| Crystal | Space group | Case | measured | Functional | Remark | Result |
|---|---|---|---|---|---|---|
| stishovite (SiO2) | - | neutral O self-interstitial, supercell of 24 atoms, under silicon-rich conditions | - | r²SCAN | doubtful: it includes the strain energy of another functional's geometry | E_form 10.1 eV |
| fergusonite YNbO4 | - | neutral Y vacancy, 24-atom cell, μ_i = μ_i(pure element) | - | SevenNet-0+D3(BJ) (machine-learned potential) | - | E_form 14.8 eV |
| WMoO6 | Pm | sheet, 1 ML | - | HSE06@PBE | doubtful | valence band maximum below the vacuum level 9.3 eV |
| In7GaN8 | P3m1 | - | - | HSE06 | - | computed width of the largest electronic gap close to E_F 0.852 eV; computed HOMO-LUMO energy gap ΔE_HL 0.852 eV |
| alpha-cristobalite-like CO2 | - | (100) slab, 6.0 Å thick film | - | PBE0@PBE | - | valence band maximum below the vacuum level 10.3 eV |
| delafossite PdCoO2 | R-3m | - | - | PBE | doubtful: the average over energy may be far from the value at the Fermi level itself, and can even change the other way | DOS within ~0.4 eV of E_F 0.350 states/eV per atom |
| SnSi2 | Imma | (110) surface, 5.8 Å film, hydrogen-capped | - | PBE | - | conduction band minimum below the vacuum level 3.1 eV |
| InAl3PAs3 | Cm | Cd substitutional on In, 1 of 4 replaced | - | PBEsol | - | cell length a 8.098 Å; b 8.050 Å; lattice constant c 7.008 Å; average distance from the dopant site to its 4 nearest neighbors 2.591 Å; relative change in volume per atom -0.162 % |
| InGa2P2As | P3m1 | N substitutional on P (next to 4 Ga), 1 of 8 replaced | - | LDA | - | substitution energy E_sub 1.1 eV |
| delta′-NbN | P63/mmc | - | - | r2SCAN+rVV10 | - | DOS within ~0.2 eV of E_F 0.176 states/eV per atom; mean Fermi speed 4.569 10⁵ m/s |
| GaP | - | - | band gap 2.26 eV (zinc blende, indirect) | mBJ | - | computed bandgap energy 2.5 eV |
| In3Al3P3SbAs2 | P31m | - | - | LAK | - | hole effective mass (harmonic mean over directions) 0.243 m_e |
| ZrTi3O8 | C222 | neutral Ti vacancy (site 2 of 2), supercell size: 36 atoms | - | PBE | - | mean radial shift ⟨Δr⟩ of the defect's first neighbours (negative if inward) 0.241 Å; largest atomic shift in the host crystal 0.607 Å |
| GeSb2Se2Te2 | R3m | neutral Te self-interstitial, 28-atom cell, μ_i = μ_i(pure element) | - | rev-vdW-DF2 | - | E_form 2.1 eV |
| MgGeO3 | C2/m | (100) slab, 6.2 Å thick film | - | PBE | - | conduction band minimum below the vacuum level 4.3 eV |
| Co2Os | C2/c | - | - | revPBE | - | DOS within ~0.4 eV of E_F 1.219 states/eV per atom |
| TiSSe | R3m | - | - | PBE+D3(BJ) | - | computed bandgap energy 0.0 eV |
| rock salt SnSb | Fm-3m | Si substitutional on Sb, 1 of 16 replaced | - | revPBE | doubtful: it includes the strain energy of another functional's geometry | substitution energy E_sub 1.0 eV |
| rhombohedral Bi | - | - | - | WC | doubtful | DOS within ~0.2 eV of E_F 0.043 states/eV per atom |
| AgCuAs2S2 | Pmn21 | (100) slab, 5.7 Å thick film | - | PBEsol | - | γ_surf 0.4 J/m2 |
| ZrTi2N3 | I4/mmm | neutral Ti-on-Zr antisite defect, 30-atom cell, μ_i = μ_i(pure element) | - | BLYP | doubtful: it includes the strain energy of another functional's geometry | E_form -0.6 eV |
| zinc-blende InP | F-43m | (110) surface, 10.4 Å film | bulk InP (zincblende, F-43m): band gap 1.34 eV (300 K) | PBEsol | - | computed bandgap energy 1.0 eV |
| Se | P3121 | neutral single vacancy, supercell size: 27 atoms | - | PBE+D3(BJ) | - | mean radial shift ⟨Δr⟩ of the defect's first neighbours (negative if inward) -0.119 Å; largest atomic shift in the host crystal 0.154 Å |
| Mo3WS12 | P4 | - | - | HSE06@PBE | - | computed bandgap energy 1.5 eV |